Simulation summary

(010)-oriented LuSeO$_3$F surface in P2$_1$/m, d$_{slab}$ = 13.8 Å / HSE06 hybrid DFT (remark: doubtful: the cells may differ in a second way, such as a distortion that only some of them made, so their differences needn't come from the stated change) / theoretical energy gap: 5.43 eV
(100)-oriented Al$_2$Ga$_2$Mg surface in I4/mmm, d$_{slab}$ = 10.3 Å / HISS / theoretical energy gap: 0.00 eV
(10$\bar{1}$1)-oriented Pd$_2$Cr$_2$C surface in R$\bar{3}$m, d$_{slab}$ = 4.8 Å / r2SCAN meta-GGA (remark: doubtful) / theoretical energy gap: 0.00 eV
TaMoAs$_3$ in C2/m / HSE06 hybrid DFT / theoretical energy gap: 0.00 eV